Computed values

BaCoO5Sb in #15; r2SCAN+U; electrons per atom (filled shells, Sb 5p): 1.1; band centre from the valence band top (filled shells, Sb 5p): -4.82 eV; electrons per atom (filled shells, O 2p): 5.2; band centre from the valence band top (filled shells, O 2p): -2.30 eV
Au4CuMn in #123; r2SCAN; field gradient Vzz (Mn): 0.88 ×10²¹ V/m²; field gradient's asymmetry (Mn): 0.00; quadrupole coupling size (Mn): 7.04 MHz; highest NQR line (Mn): 2.11 MHz; field gradient Vzz (Cu): 0.19 ×10²¹ V/m²; field gradient's asymmetry (Cu): 0.00
Zr2Mn3Ir in R-3m; r2SCAN; interband ε2 (0.5 eV): 52; interband ε2 (0.75 eV): 35; interband ε2 (1 eV): 30; interband ε2 (1.25 eV): 27; interband ε2 (1.5 eV): 28; interband ε2 (2 eV): 27
Ca3GaIn2 in #164; r2SCAN; elastic constant (C11): 83.3 GPa; elastic constant (C12): 22.9 GPa; elastic constant (C13): 11.6 GPa; elastic constant (C33): 95.2 GPa; elastic constant (C44): 21.2 GPa; elastic constant (C14): 13.9 GPa
Br4ErGdH2 in #187; r2SCAN+rVV10; electron density of states mass: 26 m_e; effective density of conduction states at 300 K: 3.2e+21 per cm³; distance to the next conduction band of its spin: 0.00 eV; hole mass: 1.6 m_e; hole density of states mass: 2.0 m_e; effective density of valence states at 300 K: 7.3e+19 per cm³
Cd2Cl2HgO2 in #12; r2SCAN; distance to the next valence band: 0.15 eV
BiThNSe2 in P4/nmm; r2SCAN+rVV10; electrons per atom (filled shells, Bi 6s): 1.9; band centre from the valence band top (filled shells, Bi 6s): -10.83 eV; electrons per atom (filled shells, Bi 6p): 2.0; band centre from the valence band top (filled shells, Bi 6p): -3.62 eV; electrons per atom (filled shells, Th 6d): 1.9; band centre from the valence band top (filled shells, Th 6d): -2.75 eV
HfNi9Sn2 in #123; r2SCAN; plasma frequency: 2.26 eV; rms Fermi velocity: 2.75 ×10⁵ m/s; resistivity times mean free path: 30.8 ×10⁻¹⁶ Ω m²; lowest plasma frequency: 2.12 eV; highest plasma frequency: 2.33 eV; resistivity times mean free path along best axis: 28.6 ×10⁻¹⁶ Ω m²
AsCeO3 in #11; r2SCAN+U; bulk over shear modulus: 2.76; longitudinal sound speed: 5.04 km/s; transverse sound speed: 2.49 km/s; mean sound speed: 2.80 km/s; Debye temperature: 347 K; minimum lattice thermal conductivity: 0.97 W/(m K)
RbPd2F5 in Imma; r2SCAN; electrons per atom (filled shells, Rb 4p): 6.0; band centre from the valence band top (filled shells, Rb 4p): -9.84 eV; electrons per atom (filled shells, Pd 4d): 8.4; band centre from the valence band top (filled shells, Pd 4d): -2.49 eV; electrons per atom (filled shells, F 2p): 5.6; band centre from the valence band top (filled shells, F 2p): -4.99 eV
Hg2Y in #191; r2SCAN; bulk modulus: 74 GPa
Hg2Rb in #74; r2SCAN; interband ε2 (3 eV): 11; interband ε2 (5 eV): 2.7